trigonal Ga3AlPSb3 (P3m1) was studied in HSE06, where its lattice constant a equals 4.209 Å, its lattice constant c equals 13.89 Å, its ρ equals 4.926 g/cc, its mean nearest-neighbor separation equals 2.544 Å and its closest atom–atom distance equals 2.391 Å.

The (110) surface of SrSc4Zn5 (P4/mmm) (9.6 Å film) was studied in r²SCAN, where its DOS within ~0.2 eV of EF equals 0.932 states/eV per atom.

Within PBEsol, a (110) slab of tetragonal TaPt (P4/mmm) (d_slab = 9.9 Å) is found to have a specific surface energy of 2.86 J/m2.

Within rev-vdW-DF2, a neutral S vacancy (site 1 of 3) in TaMoS3Se (P-3m1) (36-atom cell, from the pure elements) (remark: doubtful: it includes the strain energy of another functional's geometry) is found to have a formation energy E_f of 3.66 eV.